Calculated properties

crystal; space group; method; remark; energy of mixing from CaZnTeO5 and SrZnTeO5 in the C2/c structure [meV/atom]
SrCaZn2Te2O10; C2, monoclinic; AM05+U; doubtful: it includes the strain energy of another functional's geometry; -0.296